Computed values

VCr2AlB4 (Pmmm), neutral Al vacancy, 32-atom cell by DFT-LDA => DOS within ~0.4 eV of E$_F$ 0.509 states/eV per atom
hexagonal Sc$_3$Hf$_3$MnTeSe (P-6) by HSEsol => DOS within ~0.4 eV of E$_F$ 0.522 states/eV per atom, spin polarisation in the vicinity of the Fermi level -6.42 %, highest spin moment of any atom 2.789 Bohr magnetons
WPtAl (I-4m2), neutral Al vacancy (next to 4 Al, 4 Pt and 4 W), 24-atom cell by GGA-PBEsol => DOS within ~0.4 eV of E$_F$ 0.555 states/eV per atom
RuRh7Pt4 (P-3m1) by HSE12s+SOC => DOS within ~0.4 eV of E$_F$ 0.971 states/eV per atom